DFT results

Task: estimate the r2SCAN+rVV10 result for one Ne atom in amorphous MgSiO3 (at one cell's bottleneck, in a ring of 4 Mg, 1 Si and 5 O atoms, centred 2.02 Å from the nearest atom of the undisturbed glass, closest contact Ne to Mg 2.27 Å) (remark: a learned potential made the glass; bonds of the glass change; counted from a lower form of the glass).
Answer: jump length across the barrier 3.5 Å, largest net atomic displacement in the glass network on barrier crossing 1.0 Å, single-jump Ea from the less stable side (coarser settings) 0.09 eV and migration energy Em for that individual jump from its deeper side, computed with coarser settings 1.14 eV

Task: estimate the r2SCAN+rVV10 result for one He atom in GeSe with an amorphous structure (at the bottleneck of one simulation cell, centered 1.94 Å from the nearest atom of the unperturbed glass, shortest guest–host contact He···Ge 2.47 Å) (remark: a learned potential made the glass).
Answer: jump length across the barrier 4.7 Å, largest net atomic displacement in the glass network on barrier crossing 0.6 Å, single-jump Ea from the less stable side (coarser settings) 0.40 eV and migration energy Em for that individual jump from its deeper side, computed with coarser settings 0.51 eV